DFT results

crystal & symmetry & system & method & remark & electron effective mass [m_e] \\
\hline
CdPbHg4Se2Te4 & C2, no. 5 & - & r²SCAN+rVV10 & - & 0.61 \\
scheelite-type calcium molybdate & I41/a, no. 88 & - & mBJ & - & 3.64 \\
Pb2HgS2Cl2 & C2/m & +3% biaxial strain in the (001) plane & r²SCAN & doubtful: it relaxed to a cell whose proportions differ from the given one's by over 8% & 0.54 \\
BaSrTl4Se4 & P2/m, no. 10 & on the lattice of BaSrTl4S4 & HSE06 & - & 0.39 \\
CdI2-type silicon disulfide & P-3m1, no. 164 & +4.5% shear strain between [0001] and [11-20] & vdW-DF2 & doubtful & 0.41 \\
KIrSe2 & R-3m, no. 166 & - & LDA & - & 0.29 \\
Cs2SiS3 & C2/m, no. 12 & +1% uniaxial strain along [100] & HSE06 & - & 1.33 \\
CdSiP2 & I-42d & -0.8% uniaxial strain along [110] & GLLB-SC & - & 0.36 \\
MgCu2SiSSe3 & Cm, no. 8 & +1.6% biaxial strain in the (001) plane, other dimensions held & PBEsol & - & 0.13 \\
CdSiCl6 & R-3, no. 148 & - & MS2 & - & 0.51 \\
Rb2K2Mg2SnSi & Amm2 & on the lattice of Rb2K2Cd2SnSi & PBEsol & doubtful: the gap is so narrow that the bands may be inverted & 0.12 \\
Cs2LiRhF6 & P-3m1, no. 164 & - & EV93 & doubtful & 7.43 \\